First-principles data

| crystal | space group | system | method | result |
|---|---|---|---|---|
| Ni₃AuCu₂Sn₂ | Pm, no. 6 | (001) in-plane biaxial strain of +1.2% | revPBE | volume 15.1 Å³ per atom |
| ilmenite TiFeO₃ | R3̄, no. 148 | (0001) in-plane biaxial strain of -1.2% | PBE | strain perpendicular to the (0001) plane 1.172 % |